DFT results

crystal	system	method	remark	energy of the molecular precursor state relative to the gas-phase molecule plus the empty glass [eV]
Si27C18O45H54 model of organosilicate glass (SiCOH) with a methyl-to-silicon ratio of 2:3	reaction Si-CH3 + HBr → Si-Br + CH4 of one molecule with one Si-CH3 bond, a single 1.85 Å bond, picked for its low TS energy, between the attacked Si (bound to 3 O, 1 C) and the leaving C (bound to 3 H, 1 Si, angles to the bond 110°, 111°, 112°)	PBE0-D3(BJ) on r2SCAN+rVV10 geometries	not checked against measurements; the glass is a bond-switching model	-0.35
hydrogenated amorphous silicon, with 10% H (modelled as H12Si108)	reaction Si-Si + H2 → Si-H + H-Si of one molecule with one Si-Si bond, at one 2.34 Å bond picked for a low transition state, with the attacked Si bonded to 4 Si, and the leaving Si to 4 Si at angles of 93°, 104° and 139° to the bond	r2SCAN+rVV10	not checked against measurements; a learned potential made the glass; some cells of the glass have a lower form	0.23
compacted SiO2 glass	reaction Si-O + HF → Si-F + H-O of one molecule with one Si-O bond, one typical bond, r = 1.63 Å, θ(Si–O–Si) = 131°, nearest neighbors of attacked Si: 4 O, of leaving O: 2 Si	rev-vdW-DF2 on r2SCAN+rVV10 geometries	not checked against measurements; the glass is a bond-switching model	-0.25
ZrO2 in non-crystalline form	reaction Zr-O + H2 → Zr-H + H-O of one molecule with one Zr-O bond, representative scissile bond of 2.02 Å, attacked Zr center 7-fold coordinated by O, departing O 3-fold by Zr, angled 107° and 145° from that bond	r2SCAN+rVV10	not checked against measurements; a learned potential made the glass; the search is unsure in glasses with a metal	0.79
Si44N62H26 supercell representing amorphous SiN:H with 20 at% H	reaction Si-H + H2S → Si-SH + H2 of one molecule with one Si-H bond, one representative scissile bond of 1.48 Å, first coordination shells: 1 H and 3 N around the attacked Si, 1 Si around the leaving H	PBE0-D3(BJ) on r2SCAN+rVV10 geometries	not checked against measurements; the glass is a bond-switching model	0.37
Si40C44H60 model of a-SiC:H at 42 at% H	reaction Si-Si + H2 → Si-H + H-Si of one molecule with one Si-Si bond, at one 2.49 Å bond picked for a low product, with the attacked Si bonded to 3 C and 1 Si, and the leaving Si to 1 H, 2 C and 1 Si at angles of 96°, 107° and 119° to the bond	r2SCAN+rVV10	not checked against measurements; the glass is a bond-switching model	1.15
Y2Si2O7 in non-crystalline form	reaction Y-O + H2O → Y-OH + H-O of one molecule with one Y-O bond, at one 2.26 Å bond picked for a low product, with the attacked Y bonded to 8 O, and the leaving O to 1 Si and 2 Y at angles of 98° and 141° to the bond	PBE0-D3(BJ) on r2SCAN+rVV10 geometries	not checked against measurements; a learned potential made the glass; other bonds change too; the search is unsure in glasses with a metal	-1.63
P-doped amorphous SiO2 (PSG) with eight Si atoms for every P atom (simulation cell Si32P4O74)	reaction P-O + HF → P-F + H-O of one molecule with one P-O bond, P–O scission at a site chosen as representative, 1.57 Å bond, target P bound to 4 O, leaving-group O shared by 1 P and 1 Si with a bridging angle of 132°	PBE0-D3(BJ) on r2SCAN+rVV10 geometries	not checked against measurements; the glass is a bond-switching model	-0.21
CH2-bridged OSG (SiCOH) with CH2 at 25% of the bridging sites (modeled as Si32C16O48H32)	reaction Si-O + H2O → Si-OH + H-O of one molecule with one Si-O bond, scission of a representative 1.63 Å bond, with 2 O and 2 C around the attacked silicon and 2 Si subtending 145° at the leaving oxygen	PBE0-D3(BJ) on r2SCAN+rVV10 geometries	not checked against measurements; the glass is a bond-switching model	-0.50
HfO2 in non-crystalline form	reaction Hf-O + H2 → Hf-H + H-O of one molecule with one Hf-O bond, at one representative 2.17 Å Hf–O bond, attacked Hf coordinated by 7 O, leaving O by 4 Hf at 101°, 106° and 130° to that bond	PBE0-D3(BJ) on r2SCAN+rVV10 geometries	not checked against measurements; a learned potential made the glass; the search is unsure in glasses with a metal	0.30
silicon-rich hydrogenated amorphous silicon nitride (SiN:H) with 13% H (modelled as Si52N56H16)	reaction Si-Si + HF → Si-F + H-Si of one molecule with one Si-Si bond, at one 2.44 Å bond picked for a low product, with the attacked Si bonded to 3 N and 1 Si, and the leaving Si to 3 N and 1 Si at angles of 90°, 114° and 119° to the bond	PBE0-D3(BJ) on r2SCAN+rVV10 geometries	not checked against measurements; the glass is a bond-switching model	0.89
amorphous SiCN:H dielectric whose H atomic fraction is 39% (represented by Si36N22C28H54)	reaction Si-N + HBr → Si-Br + H-N of one molecule with one Si-N bond, a single 1.77 Å bond taken as typical, Si under attack has 3 Si–N and 1 Si–C bonds, leaving N bridges 3 Si with angles of 118° and 122° to the attacked bond	r2SCAN+rVV10	not checked against measurements; the glass is a bond-switching model; the molecule is no longer intact at the start	-0.72
MgAl2O4 in non-crystalline form	reaction Al-O + H2O → Al-OH + H-O of one molecule with one Al-O bond, at one 1.84 Å bond between the attacked Al (bonded to 5 O) and the leaving O (bonded to 2 Al and 1 Mg, at 94° and 141° to the bond), selected for its low transition state	rev-vdW-DF2 on r2SCAN+rVV10 geometries	not checked against measurements; a learned potential made the glass; other bonds change too; the search is unsure in glasses with a metal	-0.61
Si3N4 in non-crystalline form	reaction Si-N + NH3 → Si-NH2 + H-N of one molecule with one Si-N bond, one bond selected for low ETS, r = 1.8 Å, CN(attacked Si) = 4 N, CN(leaving N) = 3 Si, θ(Si–N–Si) = 114° and 115° relative to the bond	PBE0-D3(BJ) on r2SCAN+rVV10 geometries	not checked against measurements; a learned potential made the glass; other bonds change too	-0.92
amorphous silicon oxycarbide with 9% C and no H (modelled as Si42C10O64)	reaction Si-C + H2O → Si-OH + H-C of one molecule with one Si-C bond, at one 1.89 Å bond picked as typical, with the attacked Si bonded to 2 O and 2 C, and the leaving C to 4 Si at angles of 84°, 103° and 112° to the bond	r2SCAN+rVV10	not checked against measurements; the glass is a bond-switching model	0.00
Y2O3 in non-crystalline form	reaction Y-O + H2O → Y-OH + H-O of one molecule with one Y-O bond, at one 2.27 Å bond picked for a low product and as typical, with the attacked Y bonded to 7 O, and the leaving O to 4 Y at angles of 93°, 123° and 133° to the bond	r2SCAN+rVV10	not checked against measurements; a learned potential made the glass; other bonds change too; the search is unsure in glasses with a metal	0.38